Hf2Co (space group Fd-3m), (111) surface, no spin by r²SCAN -> surface formation energy 2.04 J/m2
CaYAl(311) slab (space group #194) by r²SCAN (remark: perhaps lowered by a distortion) -> surface formation energy 0.97 J/m2
YSeF(021) slab (space group #63) by r²SCAN -> surface formation energy 0.51 J/m2
Cd16Zn16OTe31(111) slab (space group #35) by r²SCAN -> surface formation energy 0.26 J/m2
Sr29Ac2O32(110) slab (space group #12) by r²SCAN (remark: may be polar) -> surface formation energy 0.79 J/m2
Ni7PdSi8 (space group P-1), (1-10) surface, no spin by r²SCAN -> surface formation energy 1.76 J/m2
SnSe2(001) slab (space group #62) by r²SCAN -> surface formation energy 0.09 J/m2
Sc3Ni5B2 (space group P4/mbm), (100) surface by r²SCAN -> surface formation energy 1.88 J/m2
Y2Ni2O7(110) slab (space group #227), ISPIN = 1 by r2SCAN+U+rVV10 -> surface formation energy 2.23 J/m2
H2SiCO(120) slab (space group #83) by r2SCAN+rVV10 -> surface formation energy 0.13 J/m2
Ti2ReGa5(110) slab (space group #123) by r²SCAN -> surface formation energy 1.50 J/m2
Tl3ScIn2Se6(110) slab (space group #140) by r2SCAN+rVV10 -> surface formation energy 0.29 J/m2
La6Cu5Sb8(121) slab (space group #82) by GGA-PBEsol -> surface formation energy 1.04 J/m2
V3Mn5Si16(110) slab (space group #139) by r²SCAN -> surface formation energy 1.65 J/m2
ZnTeO4(100) slab (space group #83) by r²SCAN -> surface formation energy 0.26 J/m2
CdZn3In2Al2As4S4(001) slab (space group #1) by DFT-LDA -> surface formation energy 0.60 J/m2
calcium ferrite-type CaAl2O4 (space group Pnma), (100) surface by r²SCAN -> surface formation energy 1.45 J/m2
chalcopyrite BeSnP2(112) slab by r²SCAN (remark: may be polar) -> surface formation energy 1.01 J/m2
Zr3Ti2Si3(10-10) slab (space group #193) by r²SCAN -> surface formation energy 2.19 J/m2
Y5Ni10Al2(110) slab (space group #8), ISPIN = 1 by r²SCAN -> surface formation energy 1.67 J/m2
Mn15Si17O48 (space group P1), (1-10) surface by r2SCAN+U -> surface formation energy 0.85 J/m2
Hf3Nb2Si3(10-11) slab (space group #193) by r²SCAN -> surface formation energy 2.37 J/m2
Ba2O (space group P4/nmm), (100) surface by r2SCAN+rVV10 -> surface formation energy 0.36 J/m2
HfSn2O6(110) slab (space group #65) by r²SCAN -> surface formation energy 1.56 J/m2
Hg4CdTe5 (space group P3m1), (10-10) surface by r2SCAN+rVV10 -> surface formation energy 0.24 J/m2
Ti2NiPd5(010) slab (space group #63), ISPIN = 1 by r²SCAN -> surface formation energy 1.97 J/m2
AgInAl2As2S2(001) slab (space group #115) by r2SCAN+rVV10 (remark: may be polar) -> surface formation energy 1.18 J/m2
RbLiBa2Hg2Se2S2F2 (space group C2/m), (171) surface by r2SCAN+rVV10 -> surface formation energy 0.41 J/m2
HoWO4Cl(001) slab (space group #12), different surface termination by r²SCAN -> surface formation energy 0.45 J/m2
Na3MgAlSnO6(10-1) slab (space group #5) by r²SCAN -> surface formation energy 0.87 J/m2
NbNiSe2(010) slab (space group #53), ISPIN = 1 by r2SCAN+rVV10 -> surface formation energy 0.21 J/m2
VO(NO3)3(021) slab (space group #14) by r2SCAN+rVV10 -> surface formation energy 0.15 J/m2